Computed values

When diffusion of Cl along the Σ11 (332)[1-10] symmetric tilt GB in fcc Cu is calculated with PBEsol (remark: the same calculation in r2SCAN missed its lab check), the segregation energy, E_seg, with respect to the most stable bulk site in Cu (negative for attraction) is -0.84 eV.